PBEsol gives ordered NbSe₀.₅S₀.₅ [Cm, no. 8] an electronic density of states near the Fermi level (within about 0.4 eV) of 0.629 states/eV per atom.
r²SCAN gives La₈Pd₂Se₂S₃O [C2/m, no. 12] (external pressure of 4.5 GPa) an electronic density of states near the Fermi level (within about 0.4 eV) of 0.563 states/eV per atom.
HSE06 gives NbWMn₂ [Pm-3m, no. 221] an electronic density of states near the Fermi level (within about 0.4 eV) of 0.416 states/eV per atom.
PBEsol gives Ir₂AgCuAl₂ [P4mm, no. 99] (using the Ir₂NiCuAl₂ cell parameters) an electronic density of states near the Fermi level (within about 0.4 eV) of 0.461 states/eV per atom.
PBEsol gives NpSi₂ [C2/c, no. 15] an electronic density of states near the Fermi level (within about 0.4 eV) of 1.822 states/eV per atom.
r²SCAN predicts that Co7Ni5 [Pmm2] (+2% uniaxial strain along [001]) has an electronic density of states near the Fermi level (within about 0.4 eV) of 0.972 states/eV per atom, a spin polarization near the Fermi level of -73.72 % and a highest spin moment of any atom of 1.908 μ_B.
HSE06 predicts that Co₂PdPtMn₈ [C2/m, no. 12] (remark: doubtful: the cell isn't fully relaxed) has an electronic density of states near the Fermi level (within about 0.4 eV) of 0.409 states/eV per atom, a spin polarization near the Fermi level of -39.88 % and a highest spin moment of any atom of 4.314 μ_B.
HSE06 gives HfFePd6 [P4/mmm] (on the lattice of HfTiPd6) (remark: doubtful: the average over energy may be far from the value at the Fermi level itself, and can even change the other way) an electronic density of states near the Fermi level (within about 0.4 eV) of 0.249 states/eV per atom.
MS-B86bl predicts that InZrN₂ [R-3m, no. 166] has an electronic density of states near the Fermi level (within about 0.4 eV) of 0.354 states/eV per atom.
HSEsol gives Pd3Fe7 [C2/m] (spins alternating (010) planes) an electronic density of states near the Fermi level (within about 0.4 eV) of 0.446 states/eV per atom and a highest spin moment of any atom of 3.445 μ_B.
OFR2 predicts that Ru₁₃Sn₃ [Pm-3m, no. 221] (using the Fe₁₃Sn₃ cell parameters) has an electronic density of states near the Fermi level (within about 0.4 eV) of 1.275 states/eV per atom, a spin polarization near the Fermi level of -3.54 % and a highest spin moment of any atom of 1.055 μ_B.
HSE06 gives La₆Sn₃Se₂ [I4/mmm, no. 139] an electronic density of states near the Fermi level (within about 0.4 eV) of 0.448 states/eV per atom.